compound & system & functional & remark & quadrupole coupling C_Q of ¹⁷O [MHz] & field-gradient asymmetry η \\
\hline
amorphous InGaZnO4 (cooled at 3 K/ps) & O atom (neighbours Ga at 1.94 Å (which has 5 O), Ga at 1.99 Å (5 O), In at 2.24 Å (5 O), In at 2.30 Å (6 O); 1.74 Å from the defect) at an O vacancy (charge +2; the missing O was bonded to 3 Ga; nearest metals Ga at 1.7 Å, Ga at 2.1 Å, Ga at 2.7 Å, Ga at 2.7 Å and In at 3.3 Å) & HSE06 on r2SCAN geometries & such values missed their lab check; a learned potential made the glass; includes a lasting rearrangement of the glass & 3.18 & 0.58 \\